First-principles data

crystal	case	functional	remark	solute segregation energy to the energetically preferred site from a substitutional site in bulk TaN (negative if bound) [eV]
Al substituting for Ta at the (11-21) twin boundary in WC-type TaN	one solute atom per 0.66 nm²	r²SCAN	not checked against measurements	-1.43